First-principles data

tetragonal MnPtNi2N (P4/mmm), spiral order, spins rotating in 120° steps
functional: PBEsol
average nearest-neighbor distance ⟨d_NN⟩: 2.047 Å

tetragonal Nb5Se4 (I4/m), +1.5% uniaxial deformation along [100], cell otherwise fixed
functional: r2SCAN
average nearest-neighbor distance ⟨d_NN⟩: 2.653 Å
minimum first-shell coordination distance d_min of Nb: 2.615 Å
maximum first-shell bond length around niobium: 2.902 Å